r2SCAN+rVV10 predicts that AuGeAs2Te5 (No. 10) has a formation energy of 0.01 eV per atom.

r2SCAN predicts that SrBC3N3 (No. 167) has a density of 2.58 g/cm³, an energy above competing phases of 547 meV/atom and a cohesive energy of 5.94 eV/atom.

r2SCAN predicts that ReLi3O5 (No. 4) has a magnetic moment of 0.00 μB per atom.

HSE06 predicts that PtRb2P2 (No. 63) has a calculated least direct gap of 1.54 eV and a calculated band gap with spin-orbit coupling of 1.41 eV.

r2SCAN gives ScCuPbS3 (No. 12) a volume of 21.5 Å³ per atom.

PBEsol gives K2AuSb (Cmcm) a volume of 32.8 Å³ per atom.

r2SCAN gives CdGeN2 (P41212) a magnetic moment of 0.00 μB per atom.

r2SCAN+rVV10 predicts that AuCs2P (No. 63) has a formation energy of -0.59 eV per atom.